DFT results

| Crystal | Space group | Functional | Remark | Top optical phonon [cm⁻¹] |
|---|---|---|---|---|
| MoRu7 | P-6m2 | PET-MAD-S 1.6 (machine-learned potential) | without LO-TO splitting | 234 |
| Li3NbO4 (trilithium niobate) | Pmn21, #31 | PBEsol | without LO-TO splitting | 813 |